When a Ga atom (bonded to 4 O; 2.81 Å from the defect) at interstitial H (charge +1; as a hydroxyl; nearest metals In at 2.4 Å, In at 2.6 Å, In at 2.7 Å, Ga at 2.8 Å and Ga at 2.8 Å) in amorphous InGaZnO_x (In/Ga/Zn molar ratio 4/1/1) is calculated with HSE06 on r²SCAN geometries (remark: such values missed their lab check; a learned potential made the glass; includes a lasting rearrangement of the glass), the quadrupole coupling C_Q of ⁷¹Ga is -30.6 MHz. When a Ga atom (bonded to 5 O; 3.35 Å from the defect) at an O vacancy (charge +2; the missing O was bonded to 4 In; nearest metals In at 2.1 Å, In at 2.2 Å, In at 2.4 Å, In at 2.7 Å and In at 3.2 Å) in a-InGaO (In:Ga = 2:1) is calculated with LAK on r²SCAN geometries (remark: such values missed their lab check; a learned potential made the glass), the quadrupole coupling C_Q of ⁷¹Ga is -25.9 MHz.